Computed values

Formula	Space group	Functional	Result
PbEuI4	C2/m	r2SCAN+rVV10	mean net atomic charge of Pb from Bader analysis 1.00 e; mean net atomic charge of Eu from Bader analysis 1.46 e; mean net atomic charge of I from Bader analysis -0.62 e
CaAcPuO6	P-31c, #163	r2SCAN+U	mean net atomic charge of Ca from Bader analysis 1.59 e; mean net atomic charge of Ac from Bader analysis 2.40 e; mean net atomic charge of Pu from Bader analysis 2.75 e; mean net atomic charge of O from Bader analysis -1.12 e
Pt2MnAl	I4/mmm, #139	r²SCAN	mean net atomic charge of Pt from Bader analysis -1.53 e; mean net atomic charge of Mn from Bader analysis 1.01 e; mean net atomic charge of Al from Bader analysis 2.06 e
Cs6SI2Cl2	C2/m, #12	r2SCAN+rVV10	mean net atomic charge of Cs from Bader analysis 0.81 e; mean net atomic charge of S from Bader analysis -1.49 e; mean net atomic charge of I from Bader analysis -0.83 e; mean net atomic charge of Cl from Bader analysis -0.86 e
Ir6ZnGa5	Cmmm	r²SCAN	mean net atomic charge of Ir from Bader analysis -0.86 e; mean net atomic charge of Zn from Bader analysis 0.67 e; mean net atomic charge of Ga from Bader analysis 0.90 e
langasite-type La3Zn3SbSi2O14	-	r²SCAN	mean net atomic charge of La from Bader analysis 2.24 e; mean net atomic charge of Zn from Bader analysis 1.35 e; mean net atomic charge of Sb from Bader analysis 3.06 e; mean net atomic charge of Si from Bader analysis 3.29 e; mean net atomic charge of O from Bader analysis -1.46 e
Rb3K2PuO6	C2/m, #12	r2SCAN+U	mean net atomic charge of Rb from Bader analysis 0.83 e; mean net atomic charge of K from Bader analysis 0.83 e; mean net atomic charge of Pu from Bader analysis 2.70 e; mean net atomic charge of O from Bader analysis -1.14 e
Zr2Pt9Zn	P4/mmm	r²SCAN	mean net atomic charge of Zr from Bader analysis 1.95 e; mean net atomic charge of Pt from Bader analysis -0.52 e; mean net atomic charge of Zn from Bader analysis 0.76 e